Calculated properties

Within HSE06 (partly with r2SCAN force constants) + T-matrix, a germanium atom occupying a phosphorus lattice site in cubic BP (charge -1) (remark: not checked against measurements) is found to have a phonon frequency at the scattering resonance of 5.6 THz.